Calculated properties

Compound	Space group	System	Functional	Remark	Binding energy from the valence band top [eV]	Binding energy shift [eV]	Screening part of the shift [eV]
CuNb2O6	Pbcn	Cu 2p core level, reference: copper, in space group 225	DFT-r2SCAN	Divalent Cu's line probably comes out about 2 eV too low, so even the shift's sign may be wrong	930.64	-2.06	-1.26